{"compound": "SiO2/Si(110)", "system": "Si dangling bond (backed by three Si, a centre of the Pb family) near the interface, 0.9 Å into the Si from interface 1, total charge 0, reaction: Si• + HF → Si-F + H", "method": "RPBE", "remark": "one path at one site in one model; the released atom ends up bonded, not free; not checked against measurements", "IS energy referenced to the separated reactants, neutral dangling bond and gas-phase HF [eV]": 0.42, "energy of the transition state with respect to the neutral dangling bond plus free HF [eV]": 1.33, "final-state energy relative to the isolated neutral dangling bond and gas-phase HF [eV]": 0.20, "ΔE(∞), reactants and products each at infinite separation [eV]": 0.54}
{"compound": "SiO2 on Si0.75Ge0.25(001) strained to Si", "system": "Si dangling bond (backed by two Si and one Ge, a centre of the Pb family) near the interface, 0.9 Å into the Si0.75Ge0.25 from interface 1, total charge 0, reaction: Si• + HF → Si-F + H", "method": "RPBE", "remark": "one path at one site in one model; the released atom ends up bonded, not free; not checked against measurements", "IS energy referenced to the separated reactants, neutral dangling bond and gas-phase HF [eV]": 0.09, "energy of the transition state with respect to the neutral dangling bond plus free HF [eV]": 1.46, "ΔE(∞), reactants and products each at infinite separation [eV]": 0.56}
{"compound": "dangling bond of Si3≡Si• type near the Si(001)/Si2N2O interface", "system": "1.0 Å into the Si from interface 2, total charge 0, reaction: Si• + HF → Si-F + H", "method": "HISS", "remark": "one path at one site in one model; the released atom ends up bonded, not free; an end point may not be fully relaxed; not checked against measurements", "IS energy referenced to the separated reactants, neutral dangling bond and gas-phase HF [eV]": 0.48, "final-state energy relative to the isolated neutral dangling bond and gas-phase HF [eV]": -0.08, "ΔE(∞), reactants and products each at infinite separation [eV]": 0.48}
{"compound": "dangling bond of Ge3≡Ge• type near the Ge(001)/GeO2 interface", "system": "1.5 Å into the Ge from interface 2, total charge 0, reaction: Ge• + HF → Ge-F + H", "method": "r2SCAN+rVV10", "remark": "one path at one site in one model; the released atom ends up bonded, not free; the reactants have a lower arrangement; not checked against measurements", "IS energy referenced to the separated reactants, neutral dangling bond and gas-phase HF [eV]": -0.26}